Calculated properties

amorphous gallium zinc oxide with an atomic Ga:Zn ratio of 5:1, hydroxyl's O at interstitial H (charge +1) by LAK on r2SCAN geometries (remark: such values missed their lab check; a learned potential made the glass; some sites include a lasting rearrangement of the glass) → mean abs(C_Q) of ¹⁷O over 33 sites 6.43 MHz, unsigned ¹⁷O QCC (C_Q), min. over 33 sites 3.81 MHz, largest absolute ¹⁷O NQCC (C_Q) of 33 oxygen sites 8.06 MHz, variability (1 SD) in the magnitude of the ¹⁷O QCC (C_Q) across 33 sites 1.00 MHz, size of the quadrupole coupling C_Q of ¹⁷O, mean over the 24 sites where it's bonded to 2 Ga 6.53 MHz, mean absolute nuclear quadrupole coupling constant C_Q of oxygen-17 across the 3 sites bonded to 2 gallium and 1 zinc neighbours 6.76 MHz
amorphous indium zinc oxide with an atomic In:Zn ratio of 2:1, hydroxyl's O at an O vacancy holding two H (charge +2) by r²SCAN (remark: such values missed their lab check; a learned potential made the glass; some sites include a lasting rearrangement of the glass) → mean abs(C_Q) of ¹⁷O over 8 sites 5.40 MHz, unsigned ¹⁷O QCC (C_Q), min. over 8 sites 3.18 MHz, largest absolute ¹⁷O NQCC (C_Q) of 8 oxygen sites 6.31 MHz, variability (1 SD) in the magnitude of the ¹⁷O QCC (C_Q) across 8 sites 1.14 MHz
amorphous indium gallium oxide with an atomic In:Ga ratio of 1:5, hydroxyl's O at an O vacancy holding two H (charge +2) by LAK on r2SCAN geometries (remark: such values missed their lab check; a learned potential made the glass; some sites include a lasting rearrangement of the glass) → mean abs(C_Q) of ¹⁷O over 9 sites 5.88 MHz, unsigned ¹⁷O QCC (C_Q), min. over 9 sites 4.41 MHz, largest absolute ¹⁷O NQCC (C_Q) of 9 oxygen sites 7.11 MHz, variability (1 SD) in the magnitude of the ¹⁷O QCC (C_Q) across 9 sites 0.93 MHz